{"formula": "Ga3AlO6", "sg": "Cm", "case": "neutral Al-on-Ga antisite (site 3 of 3), 30-atom cell, from the pure elements", "xc": "PBEsol", "remark": "doubtful: it includes the strain energy of another functional's geometry", "formation energy [eV]": -2.66}
{"formula": "InSe", "case": "two-dimensional structure", "xc": "rev-vdW-DF2", "electron affinity [eV]": 4.74}
{"formula": "orthorhombic HfZrTiN3(010) slab", "sg": "Imm2, orthorhombic", "case": "4.4 Å thin film", "xc": "PBEsol", "mean distance to the nearest neighbour [Å]": 2.140, "distance between the film's outermost nuclei [Å]": 2.438, "shortest distance between two atoms [Å]": 2.106}
{"formula": "trigonal Sn2Ge5Si", "sg": "P3m1, trigonal", "case": "substitutional P impurity at the Ge site (P_Ge) (site 1 of 5), 5% P substitution", "xc": "r2SCAN", "lattice constant a [Å]": 4.129, "lattice constant c [Å]": 13.68, "mean distance from the doped site to its 4 nearest neighbours [Å]": 2.544, "change in volume per atom [%]": -0.466}